Calculated properties

BaIn2O4 (R-3m) by HSE06+D3 → bulk modulus 99 GPa
C20H20S2 (P-1), external pressure of 2 GPa by r2SCAN0 → calculated VBM–CBM gap 4.08 eV
Al3In2N5 (R3m) by r²SCAN → cell volume per atom 12.4 Å3/atom
Ga3PAs2 (Immm) by r2SCAN-L → electronic density of states near the Fermi level (within about 0.2 eV) 0.525 states/eV per atom
Ag2Au7 (P-31m) by SevenNet-l3i5 (machine-learned potential) → bulk modulus 124 GPa
BNiRh2Sc (P4/mmm) by RPA@r2SCAN (remark: doubtful: it includes the strain energy of another functional's geometry) → ΔH_f -0.69 eV per atom
Cd2SnSe3S (Cm) by PET-MAD-S 1.6 (machine-learned potential) → ΔH_f -0.62 eV per atom
Sc3HfCo4 (Pmmm), spins alternating (100) planes by GAM → total magnetic moment per atom 0.00 Bohr magnetons per atom
Cu2MgS4Si (Pmn21), (001) biaxial strain, ε = +0.5% by r²SCAN → orientationally averaged effective hole mass (harmonic average) 0.928 m0
As2Ba2Cd2O (I4/mmm) by MACE-MPA-0 (machine-learned potential) → Voigt–Reuss–Hill shear modulus 20.51 GPa, Young's modulus (Voigt–Reuss–Hill average) 53.53 GPa, C11 74.91 GPa, C12 50.91 GPa, C13 22.17 GPa, C33 75.14 GPa
C6H5NTe3 (P21/m), at 1 GPa by rev-vdW-DF2 (remark: doubtful) → electronic density of states near the Fermi level (within about 0.4 eV) 0.145 states/eV per atom
AgBaScSe3 (P21/m), (001) biaxial strain, ε = -0.8% by HSE06 → calculated VBM–CBM gap 1.47 eV